Simulation summary

InSiAs [Imm2, orthorhombic]
functional: DD-RSH-CAM with spin-orbit coupling
computed band gap: 1.06 eV